DFT results

When the (0001) facet of hexagonal Rh2Al5 [P63/mmc, no. 194] (3 Al termination above Rh4Al3) is calculated with r2SCAN, the E_vac − EF is 3.86 eV. We ran r2SCAN on the (001) surface of Ba3NF3 [P21/m] (ending in Ba over F, from the bulk band edges) and found that its ionisation energy is 2.54 eV. When Sb on Ge's site in Ca2Ge7O16 [P-4b2] (site 8i at 0.07 0.19 0.49) is calculated with r2SCAN with HSE06 band edges (remark: further charges may be stable), the PL band width W(300 K) for hole capture by the -1 state is 0.77 eV. When trigonal VTeS [P3m1, no. 156] is calculated with r2SCAN+rVV10, the V-projected spin moment magnitude from a calculation with spin-orbit coupling is 1.39 μ_B. We ran DD-RSH-CAM on a P-site vacancy (VP) in tetragonal MgBeSi2P4 [I-4, no. 82] (remark: further charges may be stable) and found that its (3+/+) CTL above the VBM is 0.13 eV, its (3+/+) CTL below the CBM is 1.96 eV, its (+/0) CTL above the VBM is 0.96 eV, its (+/0) CTL below the CBM is 1.13 eV, its (0/-) CTL above the VBM is 1.45 eV and its (0/-) CTL below the CBM is 0.64 eV. We ran r2SCAN on a neutral B-site vacancy (VB) in tetragonal Co5GaAl2B2 [P4/mbm, no. 127] (B-rich conditions) and found that its defect formation energy is 1.51 eV. We ran r2SCAN with HSE06 band edges on Al replacing Zn (AlZn) in monoclinic BaZn2(PO4)2 [P21/c, no. 14] (4e site at (0.09, 0.68, 0.06), most favorable growth conditions for the defect) and found that its formation energy E_f of the defect with charge +1 for a Fermi level at the top of the valence band is -3.62 eV and its formation energy E_f of the defect with charge -1 for a Fermi level at the top of the valence band is 7.24 eV. When Cl on O's site in GeTa2O6 [Cc] (site 4a at 0.42 0.42 0.08, in the growth that favours it most) is calculated with r2SCAN with HSE06 band edges, the defect formation enthalpy with the Fermi energy at midgap is 1.64 eV.